Crystal, System, Functional, Remark, Result
substitutional Ni at a top-layer Al site of the Al/Rh-terminated RhAl(110) surface, -, r2SCAN+rVV10 on rescaled rev-vdW-DF2 geometries, the same calculation in rev-vdW-DF2 missed its lab check on pure metals, "substitution energy (Ni taken from ferromagnetic solid Ni, Al returned to solid Al) 2.54 eV; segregation energy (from the like site 4.3 Å deep, negative if this site is favored) 0.14 eV"
Ag in place of one W atom 2.2 Å below the W(110) surface, -, rev-vdW-DF2, this method missed its lab check on pure metals, "substitution energy (Ag taken from solid Ag, W returned to solid W) 2.37 eV; segregation energy (from the like site 4.4 Å deep, negative if this site is favored) -0.01 eV"
one In atom replacing one Si atom 3.1 Å under the Si-terminated (111) face of TiSi₂ in the C54 structure, unit cell with a < b < c, r2SCAN+rVV10 on rescaled rev-vdW-DF2 geometries, the same calculation in rev-vdW-DF2 missed its lab check on pure metals; the clean surface is partly reconstructed, "substitution energy (In taken from gaseous InH3 minus 3/2 H2, Si returned to solid Si) -0.57 eV; segregation energy (from the like site 4.4 Å deep, negative if this site is favored) -0.13 eV"
"one Pt atom in Rh(111) (substitutional site, top surface layer)", -, rev-vdW-DF2, this method missed its lab check on pure metals, "substitution energy (Pt taken from solid Pt, Rh returned to solid Rh) -0.41 eV; segregation energy (from the like site 4.3 Å deep, negative if this site is favored) -0.34 eV"
single sulfur atom substituted into the copper lattice 3.7 Å beneath the (110) face, -, RPBE on rescaled rev-vdW-DF2 geometries, the same calculation in rev-vdW-DF2 missed its lab check on pure metals, "substitution energy (S taken from gaseous H2S minus H2, Cu returned to solid Cu) 1.13 eV"
"Ag_Ni in NiSi(111) (Ni/Si-terminated, site depth 0.3 Å)", axis convention b < a < c, rev-vdW-DF2, this method missed its lab check on pure metals, "substitution energy (Ag taken from solid Ag, Ni returned to ferromagnetic solid Ni) 1.22 eV; segregation energy (from the like site 4.0 Å deep, negative if this site is favored) -1.08 eV"
Hf_Ti point defect 4.2 Å beneath the Al-terminated (110) surface of γ-TiAl, indexed on the four-atom unit cell, BEEF-vdW on rescaled rev-vdW-DF2 geometries, the same calculation in rev-vdW-DF2 missed its lab check on pure metals, "substitution energy (Hf taken from solid Hf, Ti returned to solid Ti) 0.26 eV"
Mo(321) (stepped surface) with S on one top-plane Mo site, -, rev-vdW-DF2, this method missed its lab check on pure metals, "substitution energy (S taken from gaseous H2S minus H2, Mo returned to solid Mo) -2.66 eV; segregation energy (from the like site 4.0 Å deep, negative if this site is favored) -3.78 eV"
single nitrogen atom substituted into the ruthenium lattice 4.4 Å beneath the (101̄1) face, N moves off-site on relaxation, BEEF-vdW on rescaled rev-vdW-DF2 geometries, the same calculation in rev-vdW-DF2 missed its lab check on pure metals, "substitution energy (N taken from gaseous NH3 minus 3/2 H2, Ru returned to solid Ru) 4.17 eV"
substitutional I at the Ta site 4.0 Å below the Al-terminated Al₃Ta(110) surface, I moves off-site on relaxation, rev-vdW-DF2, this method missed its lab check on pure metals; a host atom moved far off its site, "substitution energy (I taken from gaseous HI minus ½ H2, Ta returned to solid Ta) 4.11 eV"
Al on W's site in amorphous W4N, mean over sites, PBEsol on r2SCAN geometries, not checked against measurements; a learned potential made the glass, substitution energy (against bulk Al and bulk W) -0.44 eV
Ti_Ta in a-Cu₅₀Ta₅₀, averaged over the different sites, PBEsol on r2SCAN geometries, not checked against measurements; a learned potential made the glass; only 2 sites gave a value, substitution energy (against bulk Ti and bulk Ta) -0.24 eV